Crystal  Symmetry  Case  Functional  Remark  Classical barrier for electron capture at charge state 0 (configuration-coordinate diagram) [eV]  Classical hole-capture energy barrier from the crossing of the configuration-coordinate curves, initial charge -1 [eV]
monoclinic InGaZnO4  No. 10  Au_{Ga}, ordered cations, spin moment of 0 μB in the 0 charge state and 1 μB in the -1 charge state  r2SCAN  such barriers missed their lab check, and real ones can be far lower  0.21  0.21